DFT results

1. low-density amorphous InGaZnO4 (5.53 g/cm³), Ga atom (bonded to 4 O; 3.25 Å from the defect) at interstitial H (charge -1; as H on metal; nearest metals In at 1.8 Å, In at 2.3 Å, Ga at 3.2 Å, Zn at 3.5 Å and Ga at 3.5 Å): DFT (r2SCAN) (remark: not checked against measurements; a learned potential made the glass; usually not the lowest form at this charge; without the cell's charged background, about 0.2 eV higher per unit of positive charge; with the core hole its sign may differ) Ga 1s binding energy shift in the initial-state approximation, relative to the Ga mean in the pristine film -0.28 eV, initial-state gallium 1s core-electron binding energy minus that of the same atom without the defect -0.13 eV